Simulation summary

1. PtCu9Au2 [P4/mmm]: r2SCAN meta-GGA mean Bader atomic volume of platinum 17.8 Å^3, mean Bader atomic volume of copper 11.1 Å^3, mean Bader atomic volume of gold 18.0 Å^3
2. neptunium sesquicarbide [I-43d]: r2SCAN meta-GGA mean Bader atomic volume of neptunium 18.4 Å^3, mean Bader atomic volume of carbon 11.0 Å^3
3. Sr4Au2In5 [P2/m]: r2SCAN meta-GGA mean Bader atomic volume of strontium 20.4 Å^3, mean Bader atomic volume of gold 31.5 Å^3, mean Bader atomic volume of indium 36.3 Å^3
4. Au2In2Pd3 [R-3m]: r2SCAN meta-GGA mean Bader atomic volume of palladium 16.8 Å^3, mean Bader atomic volume of gold 20.3 Å^3, mean Bader atomic volume of indium 15.8 Å^3
5. CsF2ITl2 [P21/m]: r2SCAN+rVV10 mean Bader atomic volume of cesium 34.9 Å^3, mean Bader atomic volume of thallium 31.5 Å^3, mean Bader atomic volume of iodine 51.6 Å^3, mean Bader atomic volume of fluorine 15.8 Å^3
6. Rh5Sc2Si [Pbam]: r2SCAN meta-GGA mean Bader atomic volume of scandium 9.1 Å^3, mean Bader atomic volume of rhodium 17.2 Å^3, mean Bader atomic volume of silicon 11.6 Å^3
7. FeNb2V3 [P63/mmc]: r2SCAN meta-GGA mean Bader atomic volume of niobium 16.4 Å^3, mean Bader atomic volume of vanadium 12.9 Å^3, mean Bader atomic volume of iron 16.2 Å^3
8. Zr4Cu3Zn [P4/mmm]: r2SCAN meta-GGA mean Bader atomic volume of zirconium 16.1 Å^3, mean Bader atomic volume of copper 19.1 Å^3, mean Bader atomic volume of zinc 19.8 Å^3
9. FePt6Zn5 [Immm]: r2SCAN meta-GGA mean Bader atomic volume of iron 9.7 Å^3, mean Bader atomic volume of platinum 18.2 Å^3, mean Bader atomic volume of zinc 10.1 Å^3
10. Ag3La2Mg5 [Cmc21]: r2SCAN meta-GGA mean Bader atomic volume of lanthanum 26.8 Å^3, mean Bader atomic volume of magnesium 11.1 Å^3, mean Bader atomic volume of silver 43.3 Å^3
11. Ni3Se4 [R-3m]: r2SCAN+rVV10 mean Bader atomic volume of nickel 11.0 Å^3, mean Bader atomic volume of selenium 21.8 Å^3
12. Bi2FeGaO6 [P1]: r2SCAN+U mean Bader atomic volume of bismuth 19.0 Å^3, mean Bader atomic volume of iron 8.5 Å^3, mean Bader atomic volume of gallium 8.0 Å^3, mean Bader atomic volume of oxygen 13.2 Å^3
13. C14H18O3 [P21]: r2SCAN+rVV10 mean Bader atomic volume of carbon 8.7 Å^3, mean Bader atomic volume of hydrogen 6.5 Å^3, mean Bader atomic volume of oxygen 15.6 Å^3
14. NaRb2S4Ta [P-1]: r2SCAN+rVV10 mean Bader atomic volume of rubidium 29.3 Å^3, mean Bader atomic volume of sodium 9.5 Å^3, mean Bader atomic volume of tantalum 14.7 Å^3, mean Bader atomic volume of sulfur 38.0 Å^3
15. Rb3BrF2 [Immm]: r2SCAN+rVV10 mean Bader atomic volume of rubidium 27.5 Å^3, mean Bader atomic volume of bromine 46.6 Å^3, mean Bader atomic volume of fluorine 19.1 Å^3
16. AlAuCu2 [Pmmn]: r2SCAN meta-GGA mean Bader atomic volume of copper 12.7 Å^3, mean Bader atomic volume of gold 22.0 Å^3, mean Bader atomic volume of aluminum 7.0 Å^3
17. Co3Yb [R-3m]: r2SCAN meta-GGA mean Bader atomic volume of ytterbium 14.6 Å^3, mean Bader atomic volume of cobalt 14.2 Å^3
18. As4Ca2MnPd3 [P-4m2]: r2SCAN meta-GGA mean Bader atomic volume of calcium 14.0 Å^3, mean Bader atomic volume of manganese 13.6 Å^3, mean Bader atomic volume of palladium 20.6 Å^3, mean Bader atomic volume of arsenic 21.9 Å^3
19. LaNiO3 [I4/mcm]: r2SCAN+U mean Bader atomic volume of lanthanum 17.0 Å^3, mean Bader atomic volume of nickel 7.1 Å^3, mean Bader atomic volume of oxygen 10.9 Å^3
20. CoO9P3 [Pccn]: r2SCAN+U mean Bader atomic volume of cobalt 7.4 Å^3, mean Bader atomic volume of phosphorus 2.8 Å^3, mean Bader atomic volume of oxygen 15.9 Å^3
21. Cu4NiY5 [P4/mmm]: r2SCAN meta-GGA mean Bader atomic volume of yttrium 16.5 Å^3, mean Bader atomic volume of nickel 23.8 Å^3, mean Bader atomic volume of copper 24.5 Å^3
22. BiCrTe2 [R-3m]: r2SCAN+rVV10 mean Bader atomic volume of bismuth 38.3 Å^3, mean Bader atomic volume of chromium 11.7 Å^3, mean Bader atomic volume of tellurium 33.9 Å^3
23. FeScSi2Ti [C2/m]: r2SCAN meta-GGA mean Bader atomic volume of scandium 10.4 Å^3, mean Bader atomic volume of titanium 12.0 Å^3, mean Bader atomic volume of iron 14.6 Å^3, mean Bader atomic volume of silicon 19.3 Å^3
24. CaTi2O5 [Cmcm]: r2SCAN meta-GGA mean Bader atomic volume of calcium 11.7 Å^3, mean Bader atomic volume of titanium 7.3 Å^3, mean Bader atomic volume of oxygen 14.8 Å^3
25. Au6Ca2In [P-3m1]: r2SCAN meta-GGA mean Bader atomic volume of calcium 13.9 Å^3, mean Bader atomic volume of gold 24.6 Å^3, mean Bader atomic volume of indium 18.1 Å^3
26. hexagonal BaBr2 [P-62m]: r2SCAN+rVV10 mean Bader atomic volume of barium 26.9 Å^3, mean Bader atomic volume of bromine 36.6 Å^3
27. Fr6SeTe2 [Immm]: r2SCAN+rVV10 mean Bader atomic volume of francium 47.7 Å^3, mean Bader atomic volume of tellurium 64.3 Å^3, mean Bader atomic volume of selenium 51.6 Å^3
28. gallium fluoride [Im-3]: r2SCAN meta-GGA mean Bader atomic volume of gallium 6.4 Å^3, mean Bader atomic volume of fluorine 13.8 Å^3
29. AgOScY2 [P4/mmm]: r2SCAN meta-GGA mean Bader atomic volume of yttrium 17.3 Å^3, mean Bader atomic volume of scandium 14.2 Å^3, mean Bader atomic volume of silver 38.1 Å^3, mean Bader atomic volume of oxygen 12.6 Å^3
30. In2La8Sn [Immm]: r2SCAN meta-GGA mean Bader atomic volume of lanthanum 30.9 Å^3, mean Bader atomic volume of indium 42.1 Å^3, mean Bader atomic volume of tin 40.9 Å^3
31. Au6MgY [C2/m]: r2SCAN meta-GGA mean Bader atomic volume of yttrium 13.5 Å^3, mean Bader atomic volume of magnesium 5.8 Å^3, mean Bader atomic volume of gold 21.6 Å^3
32. BaGe2Mn3 [P63/mmc]: r2SCAN meta-GGA mean Bader atomic volume of barium 29.0 Å^3, mean Bader atomic volume of manganese 15.1 Å^3, mean Bader atomic volume of germanium 27.2 Å^3